Formula  Symmetry  System  Theory  Remark  Result
cubic boron phosphide  -  Cd substituting for B (Cd(B))  r2SCAN with HSE06 band edges  this method missed its lab check  highest stable charge 1 e; lowest stable charge -1 e
Pd2Al3  P-3m1  O at a vacancy of Pd near Pd on Al's site, replacing one 2d Al atom  r2SCAN + defect scattering theory  not checked against measurements  residual resistivity in the dilute limit (averaged over directions) 28.8 μΩ cm per at.%; residual resistivity in the dilute limit (along a) 23.9 μΩ cm per at.%; residual resistivity in the dilute limit (along c) 38.4 μΩ cm per at.%
amorphous Ga-Zn-O with Ga:Zn = 1:5  -  O atom (neighbours Zn at 1.87 Å (which has 4 O), Zn at 1.91 Å (4 O), Zn at 2.01 Å (4 O), Zn at 2.02 Å (4 O)), defect-free, quenched sample 6  r2SCAN ΔSCF  not checked against measurements; a learned potential made the glass  core-level O 1s binding-energy shift (relative to its element's mean in the defect-free film) 0.15 eV
bare Si(100) in the p(2×2) buckled-dimer reconstruction  -  Si atom (bonded to 2 H and 2 N) of intact adsorbed SiH2(NHtBu)2, coverage 0.42 per nm²  r2SCAN ΔSCF on r2SCAN+rVV10 geometries  not checked against measurements; at best metastable, as a reacted form is lower  core-level Si 2p3/2 binding-energy shift (relative to Si bonded to 2 H and 2 N in gaseous SiH2(NHtBu)2) 0.20 eV; initial-state part of the Si 2p3/2 shift (relative to Si bonded to 2 H and 2 N in gaseous SiH2(NHtBu)2) 2.03 eV; final-state (screening) part of the Si 2p3/2 shift (relative to Si bonded to 2 H and 2 N in gaseous SiH2(NHtBu)2) -1.83 eV
bilayer of GaSe-type GaInSe2 (Se-Ga-In-Se from the bottom) on ZrSe2 in AbC BaaB stacking  -  sites lettered from the bottom, anions in capitals, strained to a common lattice  rev-vdW-DF2  not checked against measurements  valence band maximum relative to the vacuum above -6.094 eV; conduction band minimum relative to the vacuum above -5.598 eV
Ge–O cleavage reaction GeF3–OSi(OH)3 + H2O2 in water (germanium silicate cluster model, O–O bond unbroken)  -  3 further explicit waters, etchant at 1 mol/L, associative path  r2SCAN-D4/SMD//B3LYP-D4  this method missed its lab check  Gibbs energy of the fourth transition state relative to the separated reactants (Ge-O breaks, 25 °C) -12.3 kJ/mol; Gibbs energy of the product complex relative to the separated reactants (25 °C) -19.5 kJ/mol
amorphous indium gallium zinc oxide with an atomic ratio of In:Ga:Zn = 2:1:1  -  O atom (neighbours Zn at 2.03 Å (which has 5 O), In at 2.08 Å (6 O), Zn at 2.08 Å (4 O), In at 2.10 Å (4 O); 3.17 Å from the defect) at an O vacancy holding one H (charge -1; as H on metal; the missing O was bonded to 1 In, 1 Ga and 1 Zn; nearest metals Ga at 1.5 Å, In at 1.9 Å, Zn at 2.4 Å, Ga at 3.4 Å and Ga at 3.6 Å)  LAK ΔSCF on r2SCAN geometries  not checked against measurements; a learned potential made the glass; it may ionize in a larger cell; metals trap two of the electrons, and in HSE06 such forms are almost never as stable as charge +1; without the cell's charged background, about 0.2 eV higher per unit of positive charge  core-level O 1s binding-energy shift (relative to its element's mean in the defect-free film) 0.15 eV
gaseous SiEt2  -  name: diethylsilicon  binary-encounter-Bethe (BEB) theory on G0W0 levels//ωB97X-D3(BJ)  not checked against measurements  total electron-impact ionization cross section at 70 eV 16.4 Å²; total electron-impact ionization cross section at 100 eV 15.6 Å²; total electron-impact ionization cross section at 200 eV 11.9 Å²; total electron-impact ionization cross section at 500 eV 6.76 Å²; total electron-impact ionization cross section at 1000 eV 4.05 Å²
formation of cyclo[C(CCH3)CHCHCHCH]* and H* from cyclo[C(CHCH3)CHCHCHCH]* on the CoSi2(110) facet with Co/Si termination  -  -  harmonic transition-state theory on optB88-vdW//rev-vdW-DF2  the same calculation in rev-vdW-DF2 missed its lab check on barriers; the surface itself rearranges  log10 of the backward rate constant in s⁻¹ (300 °C, per site at unit coverages) 3.1
amorphous In-Ga-O with In:Ga = 1:2  -  In atom (with a share of the trapped electrons; neighbours O at 2.19, 2.20 and 2.46 Å; nearest metal In at 3.01 Å; 2.85 Å from the defect) at interstitial H (charge -1; as a hydroxyl; nearest metals Ga at 2.5 Å, Ga at 2.6 Å, In at 2.9 Å, In at 3.1 Å and Ga at 3.3 Å)  r2SCAN meta-GGA  not checked against measurements; a learned potential made the glass; it may ionize in a larger cell; metals trap two of the electrons, and in HSE06 such forms are almost never as stable as charge +1; without the cell's charged background, about 0.2 eV higher per unit of positive charge; with the core hole its sign may differ  initial-state In 1s binding-energy shift (relative to its element's mean in the defect-free film) 0.16 eV; initial-state In 1s binding-energy shift (relative to the same atom without the defect) -0.30 eV
gaseous SbCl3(NHMe2)  -  name: trichloro(dimethylamine)antimony  CCSD(T)//ωB97X-D3(BJ)  not checked against measurements  vertical ionization energy 9.28 eV; adiabatic ionization energy (the cation is in loosely held pieces) 8.23 eV; vertical electron affinity 0.06 eV; adiabatic electron affinity 1.49 eV; anion vertical detachment energy 3.37 eV
ordered ZnSe0.25S0.75  P-43m  Mn substituting for Zn (Mn(Zn)), an ordered alloy  r2SCAN meta-GGA  -  unpaired electrons (charge +1) 4; unpaired electrons (charge 0) 5; local moment on the Mn atom (charge +1, in its PAW sphere) 4.01 μB; local moment on the Mn atom (charge 0, in its PAW sphere) 4.36 μB